{"compound": "Yb2MgSi2", "space_group": "P4/mbm", "system": "(100) surface, ending in half a plane of Mg over Si", "method": "r²SCAN", "moment within spheres of topmost atoms (Yb) [μB]": 0.23}
{"compound": "Ni3Se4O10Cl2", "space_group": "C2/m", "system": "(010) surface, ending in half a plane of NiCl2 over 3 O", "method": "r2SCAN+U", "moment within spheres of topmost atoms (Ni) [μB]": 1.63}
{"compound": "copper bismuth oxide (Bi2CuO4)", "space_group": "No. 108", "system": "(100)-oriented surface, terminated by a half layer of Cu over O", "method": "r²SCAN", "moment within spheres of topmost atoms (Cu) [μB]": 0.63}
{"compound": "rhodochrosite (MnCO3)", "space_group": "R-3c", "system": "(01-12) surface, ending in half a plane of CO over O", "method": "r2SCAN+U", "moment within spheres of topmost atoms (Mn) [μB]": 4.21}